Computed values

According to LDA, a (0001)-oriented slab of Fe₇Ni₂ (about 7 Å thick ({111} on the underlying cubic axes)) has a magnetic moment of 2.0 μB/atom.

According to r²SCAN+SOC, NaPrTiO4 (space group P4/nmm) has a magnetic moment of 0.3 μB/atom.

At the PBEsol level, MnCu₄S₅(100) surface (space group I4̄) (16.2 Å film) shows a magnetic moment of 0.1 μB/atom.

According to EV93, Pt₃Ni(110) surface (space group Pmmm) (4.4 Å film) has a magnetic moment of 0.5 μB/atom.

According to PBEsol, zircon-type HoVO₄(100) surface (7.1 Å film) has a magnetic moment of 0.7 μB/atom.

According to PBEsol, Ni₆InAl (space group P4/mmm) has a magnetic moment of 0.2 μB/atom.

At the PBEsol level, a (101̄0)-oriented slab of GdPdAl (about 12 Å thick, with Sc for the outermost Gd) shows a magnetic moment of 1.6 μB/atom.

According to HISS, Zr₂TiGa₂ (space group P4/mbm) has a magnetic moment of 0.5 μB/atom.

According to r²SCAN, Rh₇Ni₂(0001) surface (space group P3̄1m) (12.8 Å film) has a magnetic moment of 0.5 μB/atom.

At the AM05 level, Na₆CrFeSi₂C₂O₁₄ (space group Pm) (remark: not the ground state) shows a magnetic moment of 0.3 μB/atom.

At the r²SCAN level, a (110) film of Cs2Rh2NiS4 (about 8 Å thick (on the ordered crystal's own axes)) shows a magnetic moment of 0.1 μB/atom.

According to BEEF-vdW, Ir₃Co(100) surface (space group Imm2) (4.0 Å film) has a magnetic moment of 0.7 μB/atom.